{"formula": "amorphous SiO2 with 4.1 OH per nm²", "case": "band of the Si-O stretch of OH bonded to Si (the lower in wavenumber of 2 such; one mode per cell) at the reacting site before the step O-H* + O-SiH3* → (O)2SiH2* + H2 (earlier: SiH3(NiPr2) binds at O-H and loses NiPr2 as HNiPr2), 1.5 nm² cell", "xc": "rev-vdW-DF2", "remark": "such values missed their lab check in r2SCAN+rVV10; one small patch, and a learned potential made the glass", "wave number (harmonic) [cm-1]": 904}